Calculated properties

Si (space group Fd-3m), cleavage through a sheet of Ge on Si sites in the (100) plane, 1.69 Ge per nm² or 1 per 4 primitive cells of the plane, neutral cell, cut between atomic planes 1.36 Å apart
functional: HSE06 on r2SCAN geometries
remark: not checked against measurements
change in the relaxed work of separation per Ge atom (its segregation energy from the crystal to the new surface, negative if it embrittles): -0.37 eV
relative change in the relaxed work of separation (from the pure crystal's): -3.5 %
relaxed work of separation (both faces together): 2.77 J/m²

H atom transfer from adsorbed CH3CH to the Si-terminated (112) surface of tetragonal WSi2, leaving CH2CH*
functional: harmonic transition-state theory on RPBE//rev-vdW-DF2
log10 of the backward rate constant in s⁻¹ (300 °C, per site at unit coverages): 3.3

freestanding (-101)-oriented monoclinic HfO2 (P21/c) thin film with a thickness of 7 cation layers, bare
functional: HSE06 on r2SCAN+rVV10 geometries
remark: this method missed its lab check; the k-mesh can miss a band edge
ionisation energy (from the bulk band edge, mean of both faces): 7.76 eV

anatase TiO2 (space group I41/amd), N_O–N_O complex, charge +2, atom: O with 3 Ti at 1.87 to 1.96 Å, 2.8 Å from the defect
functional: r2SCAN ΔSCF
remark: such values missed their lab check
core-level O 1s binding-energy shift (relative to the perfect crystal): 0.54 eV
initial-state part of the O 1s shift (relative to the perfect crystal): 0.44 eV
final-state (screening) part of the O 1s shift (relative to the perfect crystal): 0.10 eV

CH3CH(CH2)NCH(ads) → CH3CH(CH)NCH(ads) + H(ads) on CoAl(110) with mixed Al/Co termination
functional: harmonic transition-state theory on RPBE//rev-vdW-DF2
log10 of the forward rate constant in s⁻¹ (200 °C): 6.9
log10 of the forward rate constant in s⁻¹ (300 °C): 8.0
log10 of the forward rate constant in s⁻¹ (400 °C): 8.8
log10 of the backward rate constant in s⁻¹ (300 °C, per site at unit coverages): 8.0

indium gallium zinc oxide (space group P2/m), Tc atom occupying a Ga lattice site, Ga and Zn ordered in rows, charge +2, spin 1, about Cs symmetry, nucleus: In with 6 O at 2.13 to 2.26 Å, 3.67 Å from the atom with the most spin, mean of 2 alike
functional: r2SCAN on HSE06 geometries
remark: the sign means little, as η is near 1
quadrupole coupling eQVzz/h of ¹¹⁵In: 149 MHz

amorphous SiO2 surface carrying 4.1 × 10¹⁴ OH/cm², band of the O-H stretch of weakly hydrogen-bonded OH bonded to Si (one mode per cell) at the reacting site after the step O-H* + Si(nPr)Cl3 → O-Si(nPr)Cl2* + HCl, 1.5 nm² cell
functional: DFT-PBEsol
remark: not checked against measurements; one small patch, and a learned potential made the glass; the product may have lower forms
infrared intensity (per cell, field normal to the surface): 42 km/mol

H3PO4-mediated B–N bond hydrolysis in B(OH)2–NHSiH3 (SiBN cluster model) in water, 3 further explicit waters, etchant at 1 mol/L, associative path
functional: PBE0-D3(BJ)/SMD//B3LYP-D4
remark: this method missed its lab check
Gibbs energy of the reactant complex relative to the separated reactants (25 °C): 17.5 kJ/mol
Gibbs energy of the first transition state relative to the separated reactants (B-O forms, 25 °C): 59.8 kJ/mol
Gibbs energy of the first intermediate relative to the separated reactants (adduct, 25 °C): 22.2 kJ/mol
Gibbs energy of the second intermediate relative to the separated reactants (adduct, 25 °C): 11.8 kJ/mol
Gibbs energy of the third transition state relative to the separated reactants (B-N breaks, 25 °C): 26.0 kJ/mol
Gibbs energy of the product complex relative to the separated reactants (25 °C): -25.1 kJ/mol

Al(acac)Cl adsorbed on Al/Ir-terminated IrAl(110), acac: acetylacetonate
functional: rev-vdW-DF2
net Bader charge on the adsorbate: -0.50 e
work function change on adsorption (one adsorbate per 1.02 nm²): -0.20 eV
highest harmonic wavenumber of the adsorbate: 3030 cm-1

a-Si3N4 surface bearing 4.3 NH2 groups and 4.3 NH groups per nm², reaction Mo(CO)6 → MoC6O6(NH2)* (in which the surface's Si-N bond parts, with what it took from the surface in brackets) at a full inhibitor layer of benzenethiol (bound by PhSH + NH2* → C6H5S* + NH3; 3.4 per nm²), 1.16 nm² cell
functional: r2SCAN+rVV10
remark: one patch of a glass that a learned potential made; the slab has a lower form
reacting O-Si distance at the transition state: 2.23 Å
reacting C-N distance at the transition state: 1.52 Å
reacting Si-N distance at the transition state: 1.98 Å

LaF3(0001), reaction La* + 3 F* + 2 THF(g) → La vacancy + LaF3(THF)2(g) at a top La atom (originally bonded to 9 F), 1.33 nm² cell
functional: r2SCAN+rVV10
remark: not checked against measurements
overall reaction energy per atom removed: 4.40 eV

the gas-phase dissociative electron attachment e⁻ + BH(PH3) → BH⁻ + PH3
functional: B2GP-PLYP-D3(BJ)//ωB97X-D3(BJ)
remark: not checked against measurements
thermochemical threshold energy at 0 K: 0.77 eV

fcc Rh(111)/rocksalt TiN(001)/fcc Rh(111) heterostructure with a TiN thickness of 6 atomic planes, listed from the bottom up, matched at 16:11:16 surface cells, strained by up to 1.6%, each crystal's close-packed rows turned from the last one's by 4° then 4°, the two leads twinned
functional: PBEsol + Landauer transport
remark: the same calculation in r2SCAN missed its lab check on sharp joins of pure metals; an idealized interface; its magnetic state is unsure
specific resistance: 3.81 fΩ m²
mean electron reflection probability: 89.4 %
Landauer conductance per area: 0.2347 ×10¹⁵ S/m²

Pt (space group Fm-3m), interstitial O, under 1 bar each of H2O and H2, if no compound forms
functional: r2SCAN+rVV10 on rescaled r2SCAN geometries
remark: the same calculation in r2SCAN missed its lab check on heats of solution; run without spin, though r2SCAN would give the crystal moments
log10 of the solubility in O atoms per host atom (100 °C): -52.6
log10 of the solubility in O atoms per host atom (400 °C): -30.0
log10 of the solubility in O atoms per host atom (800 °C): -19.4

the gas-phase reaction PdF2 → PdF + F
functional: CCSD(T)//PBE0-D3(BJ)
remark: not checked against measurements; spin-orbit coupling is treated only roughly; a ground state's spin is unsure
bond dissociation enthalpy at 298 K: 289.0 kJ/mol

adsorbed AlFI2 on Al/Rh-terminated RhAl(110)
functional: r2SCAN+rVV10//rev-vdW-DF2
remark: the same calculation in rev-vdW-DF2 missed its lab check; a bond is so stretched that an adsorbate may be little more than its pieces; some starts fell apart, so it may be short-lived
adsorption energy (negative if bound): -3.48 eV
formation energy (against Al(s), HF(g), HI(g) and H2(g)): -6.63 eV